Calculated properties

## Mg4 Pt5 Ti1 [P4/mmm], (110) slab, 8.3 Å thin film
r2SCAN+SOC results
remark: doubtful: it includes the strain energy of another functional's geometry
specific surface energy: 1.6 J/m²

## Au2 Mg1 Sc1 [P6_3/mmc], (10-10) slab, 11.8 Å thin film
DFT-r2SCAN results
specific surface energy: 1.6 J/m²

## Ag2 Ba2 Ca3 [C2/m], (110) slab, 8.4 Å thin film
DFT-r2SCAN results
specific surface energy: 0.5 J/m²

## In1 Te1 [I4/mcm], (101) slab, 10.8 Å thin film
MACE-MPA-0 (machine-learned potential) results
specific surface energy: 0.3 J/m²